{"formula": "Ba4HfO6", "sg": "R-3c", "case": "(01-12) surface plane, top layer O, then 2 Ba, O, O, Ba and O, from the bulk band edges", "xc": "hybrid DFT (HSE06)", "electron affinity χ [eV]": -1.07}
{"formula": "CoC8O4F4·4H2O", "sg": "P-1", "case": "(1-10) surface, ending in half a plane of O over H, from the bulk band edges", "xc": "hybrid DFT (HSE06)", "electron affinity χ [eV]": 2.62}
{"formula": "GeSbTe3", "sg": "R-3", "case": "(10-17) surface plane, top layer a half-occupied layer of Te, then Te (out of SbTe), Ge, Sb (out of SbTe), Te, a half-occupied layer of Te and Te, from the bulk band edges", "xc": "hybrid DFT (HSE06)", "electron affinity χ [eV]": 4.32}
{"formula": "Ge4Te3Se", "sg": "P2/c", "case": "(010) surface plane, top layer 2 Te, then 2 Ge, from the bulk band edges", "xc": "hybrid DFT (HSE06)", "electron affinity χ [eV]": 3.88}
{"formula": "half-Heusler LiAlSi", "case": "(100) surface plane, top layer a half-occupied layer of Si, then LiAl, from the bulk band edges", "xc": "hybrid DFT (HSE06)", "electron affinity χ [eV]": 4.45}
{"formula": "paralstonite BaCa(CO3)2", "case": "(11-22) surface plane, top layer O, then O, O and Ba3C2O4, from the bulk band edges", "xc": "hybrid DFT (HSE06)", "electron affinity χ [eV]": 0.47}
{"formula": "NaNdSe2", "sg": "R-3m", "case": "(10-11) surface plane, top layer a half-occupied layer of Na, then Se, from the bulk band edges", "xc": "r2SCAN+rVV10", "remark": "4f levels left out", "electron affinity χ [eV]": 3.17}
{"formula": "CuHPO4", "sg": "R-3", "case": "(11-20) surface plane, top layer O, then PO, O and H, from the bulk band edges", "xc": "hybrid DFT (HSE06)", "electron affinity χ [eV]": 6.90}
{"formula": "Al4(P2S6)3", "sg": "C2", "case": "(201) surface plane, top layer 2 S (out of 3 S), then P, 3 S, Al, S (out of 3 S) and P, from the bulk band edges", "xc": "r2SCAN+rVV10", "electron affinity χ [eV]": 4.16}
{"formula": "Rb4CdBr6", "sg": "R-3c", "case": "(10-11) surface plane, top layer Br, then a half-occupied layer of Rb and Rb, from the bulk band edges", "xc": "r2SCAN+rVV10", "electron affinity χ [eV]": 1.96}
{"formula": "RuGa2", "sg": "Fddd", "case": "(111) surface plane, top layer Ga, then Ga and Ru, from the bulk band edges", "xc": "DFT (r2SCAN)", "electron affinity χ [eV]": 3.88}
{"formula": "beta-CuI", "sg": "P-3m1", "case": "(0001) surface plane, top layer I, then Cu, from the bulk band edges", "observed": "CuI (F-43m): electron affinity = 3 eV", "xc": "hybrid DFT (HSE06)", "electron affinity χ [eV]": 2.55}